| formula | space group | functional | density of states within about 0.4 eV of the Fermi level [states/eV per atom] |
|---|---|---|---|
| Mo2 Nb1 Se6 | Cm, No. 8 | GFN1-xTB (tight binding) | 0.601 |